With GGA-PBE, we obtain for IrCoSi<sub>2</sub> (space group Pmc2<sub>1</sub>) a lattice parameter along the a axis of 3.025 Å, a b of 6.215 Å, a c lattice constant of 5.491 Å, a crystal density of 9.889 g/cc, a mean distance to the closest neighbouring atom of 2.310 Å and an average distance between Ir and its 12 nearest neighbours of 2.705 Å.